Computed values

Compound, Symmetry, Case, Method, Remark, Result
Ta2N (tantalum nitride), P-31m, indium hopping between interstitial positions, RPBE on r²SCAN geometries, not checked against measurements, migration barrier (within the (001) plane) 1.44 eV; upper bound on the migration barrier (in all three dimensions) 2.95 eV; solution energy at the highest saddle (against bulk In) 10.53 eV
HfB2 (hafnium boride), P6/mmm, beryllium hopping between interstitial positions, RPBE on r²SCAN geometries, not checked against measurements, "migration barrier (within the (001) plane) 1.61 eV; upper bound on the migration barrier (in all three dimensions) 1.76 eV; energy of the true interstitial above the lowest form, where it takes a host atom's site 0.47 eV; migration barrier as a true interstitial, never resting on a host atom's site 1.14 eV"
TaN (tantalum nitride), P-6m2, magnesium hopping between interstitial positions, optB86b-vdW on r²SCAN geometries, not checked against measurements, migration barrier (within the (001) plane) 2.97 eV; upper bound on the migration barrier (in all three dimensions) 4.54 eV; solution energy at the highest saddle (against bulk Mg) 12.81 eV
IrSi (iridium silicide), Pnma, "cobalt hopping between interstitial positions, b is the shortest and c the longest lattice vector", PBEsol on r²SCAN geometries, not checked against measurements, migration barrier (along [010]) 2.34 eV; migration barrier (within the (100) plane) 2.97 eV; migration barrier (in all three dimensions) 2.97 eV; solution energy at the highest saddle (against bulk Co) 3.12 eV
Ti2AlC (titanium aluminum carbide), P63/mmc, "zirconium diffusion by exchange with a vacancy, on the Al sublattice, in a pair with one Al vacancy", RPBE on r²SCAN geometries, not checked against measurements; an upper bound; activation energies built on it missed their lab check, migration barrier (within the (001) plane) 0.86 eV; top of the highest hop in which the guest moves (above the lowest guest-vacancy pair) 0.54 eV
diffusion of the pair of substitutional S and a vacancy on Si sites along the coincidence interface of tetragonal MoSi2(110) with Ru(0001), -, "7:19 coincidence cell, rotation angle 4.2°, Ru strained by 1.6% and 1.3%", RPBE, the same calculation in r2SCAN missed its lab check; an idealized interface, "migration barrier (along [-111]) 2.18 eV; migration barrier (in the plane, perpendicular to [-111]) 2.18 eV; migration barrier in the easiest direction minus the bulk's 1.14 eV; migration barrier in the easiest direction minus the bulk's, plus the segregation energy 0.18 eV"
diffusion of the interstitial H in bulk RhAl, -, -, DFT (PBEsol), the same calculation in r2SCAN missed its lab check, migration barrier 0.35 eV
Nb4N3 (niobium nitride), I4/mmm, "silver diffusion by exchange with a vacancy, on the Nb sublattice, in a pair with one Nb vacancy", r2SCAN meta-GGA, not checked against measurements; activation energies built on it missed their lab check, migration barrier (within the (001) plane) 3.81 eV; upper bound on the migration barrier (in all three dimensions) 4.67 eV; top of the highest hop in which the guest moves (above the lowest guest-vacancy pair) 2.06 eV
NiSi2 (nickel silicide), Fm-3m, zinc hopping between interstitial positions, r2SCAN meta-GGA, not checked against measurements, migration barrier (in all three dimensions) 1.16 eV; solution energy at the highest saddle (against bulk Zn) 5.00 eV
diffusion of the interstitial O along the coincidence interface of C54 TiSi2(001) with Ru(0001), -, "matched at 1:3 surface cells, rotated by 29.9°, Ru strained by 2% and 1.4%, with a the shortest axis and c the longest", DFT (PBEsol), the same calculation in r2SCAN missed its lab check; an idealized interface, "migration barrier (along [110]) 0.62 eV; migration barrier (in the plane, perpendicular to [110]) 0.62 eV; migration barrier in the easiest direction minus the bulk's 0.26 eV; migration barrier in the easiest direction minus the bulk's, plus the segregation energy -0.32 eV"
Ti2AlN (titanium aluminum nitride), P63/mmc, "gold diffusion by exchange with a vacancy, on the Al sublattice, in a pair with one Al vacancy", optB86b-vdW on r²SCAN geometries, not checked against measurements; activation energies built on it missed their lab check, migration barrier (within the (001) plane) 0.76 eV; top of the highest hop in which the guest moves (above the lowest guest-vacancy pair) 0.62 eV
RhSi (rhodium silicide), Pnma, "magnesium diffusion by exchange with a vacancy, substitutional on the Si site, paired with a Si vacancy, b < a < c setting", PBEsol on r²SCAN geometries, not checked against measurements; activation energies built on it missed their lab check, migration barrier (along [010]) 1.02 eV; upper bound on the migration barrier (in all three dimensions) 2.01 eV; top of the highest hop in which the guest moves (above the lowest guest-vacancy pair) 0.44 eV